At the DFT-r2SCAN level, tetragonal KRaZrSbO6 (P4/nmm) shows a bulk elastic modulus of 162 GPa. At the DFT-r2SCAN level, the (061) surface of Mg5O4Te (Cmcm) shows a surface energy γ of 0.62 J m-2. At the HSEsol level, MgCdPtO4 (P1) shows a calculated minimum direct energy gap of 2.70 eV, a calculated electronic band gap Eg with SOC included of 2.63 eV, a calculated density of 7.93 g/cm^3 and an energy above the lowest-energy combination of other phases of 21 meV per atom. According to PBEsol+U+V (U and V by linear response), tetragonal CsFeGe2O6 (I4_1/a) (element: Fe) has a largest atomic magnetic moment from PBEsol+U+V of 3.70 μ_B.